AlSc3YN5 (space group #8), (010) biaxial strain, ε = -1% by PBEsol => calculated minimum direct band gap 0.842 eV
VReSe4 (space group P-6m2) by PBE+D3(BJ) => electronic density of states near the Fermi level (within about 0.2 eV) 0.770 states/eV per atom, spin polarization near E_F -4.28 %, maximum spin magnetic moment on a single atom 0.464 μB